Simulation summary

Within harmonic transition-state theory on RPBE//rev-vdW-DF2, the reaction RuCp2* → Ru(cyclo[CCHCHCHCH])(Cp)* + H* on Ru(0001) precovered with 3.8 NH per nm² (1.59 nm² of surface per periodic cell) (remark: may be too fast, as any rise to the separated fragments isn't counted; the reactant is unbound in this method, so this means little) is found to have a log10 of the forward rate constant in s⁻¹ (200 °C) of 3.6, a log10 of the forward rate constant in s⁻¹ (300 °C) of 5.2 and a log10 of the forward rate constant in s⁻¹ (400 °C) of 6.3. HCOOH* dissociation to COOH* + H* at the (321) surface of molybdenum was studied in harmonic transition-state theory on RPBE//rev-vdW-DF2, where its log10 of the forward rate constant in s⁻¹ (200 °C) equals 9.2, its log10 of the forward rate constant in s⁻¹ (300 °C) equals 9.9, its log10 of the forward rate constant in s⁻¹ (400 °C) equals 10.3, its log10 of the backward rate constant in s⁻¹ (300 °C, per site at unit coverages) equals 4.1 and its log10 of the reaction probability per collision from the gas (300 °C) equals 0.0. Within harmonic transition-state theory on rev-vdW-DF2, the reaction CH2CHCH(CH2)O* → CH2CHCHCH2* + O* on Ir(111) (remark: this method missed its lab check on barriers) is found to have a log10 of the forward rate constant in s⁻¹ (200 °C) of 2.7, a log10 of the forward rate constant in s⁻¹ (300 °C) of 4.6, a log10 of the forward rate constant in s⁻¹ (400 °C) of 5.9 and a log10 of the backward rate constant in s⁻¹ (300 °C, per site at unit coverages) of 0.5. Within harmonic transition-state theory on rev-vdW-DF2, CH3CH2CH2* dissociation to CH3CHCH2* + H* at the (111) surface of copper (remark: this method missed its lab check on barriers) is found to have a log10 of the forward rate constant in s⁻¹ (200 °C) of 7.2, a log10 of the forward rate constant in s⁻¹ (300 °C) of 8.2, a log10 of the forward rate constant in s⁻¹ (400 °C) of 8.8 and a log10 of the backward rate constant in s⁻¹ (300 °C, per site at unit coverages) of 7.3. Within harmonic transition-state theory on optB88-vdW//rev-vdW-DF2, the reaction Mo(CH3C(CH2)(CH3)N)((CH3)3CN)(N(CH3)2)2* → Mo((CH3)3CN)(N(CH3)2)2* + CH3C(CH2)(CH3)N* on Si-terminated hexagonal MoSi2(10-11) (remark: the same calculation in rev-vdW-DF2 missed its lab check on barriers; the saddle has no imaginary mode on a rigid slab; the barrier may be too low, as DFT didn't follow the whole path) is found to have a log10 of the forward rate constant in s⁻¹ (200 °C) of 5.4, a log10 of the forward rate constant in s⁻¹ (300 °C) of 7.0, a log10 of the forward rate constant in s⁻¹ (400 °C) of 8.1 and a log10 of the backward rate constant in s⁻¹ (300 °C, per site at unit coverages) of 0.7. Within harmonic transition-state theory on optB88-vdW//rev-vdW-DF2, CH2CN* dissociation into CH2* and CN* on the Al/Co-terminated CoAl(110) surface (remark: the same calculation in rev-vdW-DF2 missed its lab check on barriers) is found to have a log10 of the forward rate constant in s⁻¹ (200 °C) of 1.3, a log10 of the forward rate constant in s⁻¹ (300 °C) of 3.3, a log10 of the forward rate constant in s⁻¹ (400 °C) of 4.8 and a log10 of the backward rate constant in s⁻¹ (300 °C, per site at unit coverages) of 3.1. Within harmonic transition-state theory on rev-vdW-DF2, the reaction CH3N* → CH3* + N* on W(110) (remark: this method missed its lab check on barriers) is found to have a log10 of the forward rate constant in s⁻¹ (200 °C) of -2.7, a log10 of the forward rate constant in s⁻¹ (300 °C) of 0.1, a log10 of the forward rate constant in s⁻¹ (400 °C) of 2.1 and a log10 of the backward rate constant in s⁻¹ (300 °C, per site at unit coverages) of -5.1. the reaction HiPr-amd* → iPr-amd* + H* on Al/Ni-terminated NiAl(110) (HiPr-amd: N,N'-diisopropylacetamidine, iPr-amd: N,N'-diisopropylacetamidinate) was studied in harmonic transition-state theory on optB88-vdW//rev-vdW-DF2 (remark: the same calculation in rev-vdW-DF2 missed its lab check on barriers), where its log10 of the forward rate constant in s⁻¹ (200 °C) equals 7.0, its log10 of the forward rate constant in s⁻¹ (300 °C) equals 7.9, its log10 of the forward rate constant in s⁻¹ (400 °C) equals 8.6, its log10 of the backward rate constant in s⁻¹ (300 °C, per site at unit coverages) equals 5.7 and its log10 of the reaction probability per collision from the gas (300 °C) equals 0.0. TiI* → Ti* + I* on the Si-terminated C49-TiSi2(021) surface (a < c < b) was studied in harmonic transition-state theory on RPBE//rev-vdW-DF2 (remark: the surface itself rearranges), where its log10 of the forward rate constant in s⁻¹ (200 °C) equals 1.0, its log10 of the forward rate constant in s⁻¹ (300 °C) equals 2.9, its log10 of the forward rate constant in s⁻¹ (400 °C) equals 4.3 and its log10 of the backward rate constant in s⁻¹ (300 °C, per site at unit coverages) equals 9.3. the reaction Ru(acac)2(CO)2* → Ru(CH3C(O)CC(CH3)O)(acac)(CO)2* + H* on Al-terminated RuAl(100) precovered with 1.9 acac per nm² (1.61 nm² cell, acac: acetylacetonate) was studied in harmonic transition-state theory on RPBE//rev-vdW-DF2 (remark: the barrier may be too high, as the path starts above the reactants' lowest state; may be too fast, as any rise to the separated fragments isn't counted; the reactant is unbound in this method, so this means little), where its log10 of the forward rate constant in s⁻¹ (200 °C) equals -1.9, its log10 of the forward rate constant in s⁻¹ (300 °C) equals 0.5 and its log10 of the forward rate constant in s⁻¹ (400 °C) equals 2.3. Within harmonic transition-state theory on optB88-vdW//rev-vdW-DF2, TiBr3(ads) → TiBr2(ads) + Br(ads) on Al-terminated Al3Ti(110) (remark: the same calculation in rev-vdW-DF2 missed its lab check on barriers; the program warned about an electronic state; no saddle was found on the path) is found to have a log10 of the forward rate constant in s⁻¹ (200 °C) of 10.6, a log10 of the forward rate constant in s⁻¹ (300 °C) of 11.2 and a log10 of the forward rate constant in s⁻¹ (400 °C) of 11.6. Al(C2H5)3I_ads → Al(C2H5)3_ads + I_ads on aluminum-terminated theta-phase CuAl2(001) was studied in harmonic transition-state theory on r2SCAN+rVV10//rev-vdW-DF2 (remark: the same calculation in rev-vdW-DF2 missed its lab check on barriers; only an estimate, as no saddle converged), where its log10 of the forward rate constant in s⁻¹ (200 °C) equals 6.7, its log10 of the forward rate constant in s⁻¹ (300 °C) equals 7.8, its log10 of the forward rate constant in s⁻¹ (400 °C) equals 8.5 and its log10 of the backward rate constant in s⁻¹ (300 °C, per site at unit coverages) equals 5.2.